Task: estimate the r²SCAN on HSE06 geometries result for Sb on Al's site in alpha-Al2O3 (R-3c) (charge +1, spin 1/2, about C3 symmetry, nucleus: Al with 6 O at 1.81 to 1.98 Å, 2.93 Å from the atom with the most spin, mean of 3 alike) (remark: this charge is never the stable one; the isotropic part lacks core polarization).
Answer: isotropic hyperfine parameter a for ²⁷Al -3.73 MHz and b(²⁷Al) = (A∥ − A_iso)/2 0.36 MHz

Task: estimate the DD-PBE0 on HSE06 geometries result for the point defect Ge_Al in w-aluminum nitride (charge 0, spin 1/2, about Cs symmetry, nucleus: Al with 4 N at 1.89 to 1.91 Å, 2.94 Å from the atom with the most spin, mean of 2 alike) (remark: this charge is never the stable one; the isotropic part lacks core polarization).
Answer: isotropic hyperfine parameter a for ²⁷Al -10.1 MHz and b(²⁷Al) = (A∥ − A_iso)/2 1.43 MHz